SG4 gives Br substituting for Se (site 2 of 5) in Cd4Zn2Se5Te (space group P3m1) (1 in 15) a substitution energy of 0.74 eV.

DFT (PBEsol) gives W substituting for Ti in TiAg4 (space group C2/m) (1 in 6) a substitution energy of 3.30 eV.

SG4 predicts that Ge substituting for Al in Hf₄NiAl (space group I422, No. 97) (1 out of 4) has a substitution energy of -1.49 eV.

SOGGA gives Rh substituting for Pt (site 1 of 2) in TiSnPt2S8 (space group P2/m) (1 in 4) (remark: doubtful: it includes the strain energy of another functional's geometry) a substitution energy of 0.25 eV.

vdW-DF3-opt1 predicts that Ta substituting for Ti in anti-rutile dititanium nitride (1 out of 16) (remark: doubtful: it includes the strain energy of another functional's geometry) has a substitution energy of 0.68 eV.

DFT (r2SCAN) gives B substituting for Be in BeSnPAs (space group Cc, No. 9) (1 out of 8) a substitution energy of 1.83 eV.

MACE-MPA-0 (machine-learned potential) predicts that Bi substituting for Ca in CaSnO₃ (calcium metastannate) (space group R3̄, No. 148) (1 out of 8) has a substitution energy of 4.67 eV.

hybrid DFT (HSE06) gives Mg substituting for W in WP₂ (tungsten diphosphide) (space group Cmc2₁, No. 36) (1 out of 12) a substitution energy of 1.94 eV.

DFT (PBEsol) predicts that Se substituting for Si in stishovite (silicon(IV) oxide) (1 out of 8) has a substitution energy of 8.54 eV.

DFT (r2SCAN) predicts that Pd substituting for Ag in PtAgCu₂ (space group P4/mmm, No. 123) (1 out of 8) has a substitution energy of -0.43 eV.

GAM predicts that Be substituting for Al in CuAlTe₂ (copper aluminium ditelluride) (space group I4̄2d, No. 122) (1 out of 8) (remark: doubtful) has a substitution energy of 0.59 eV.

hybrid DFT (HSE06) gives Cd substituting for Cu in Y2ScNiCu2Al3 (space group Amm2) (1 in 8) a substitution energy of 0.28 eV.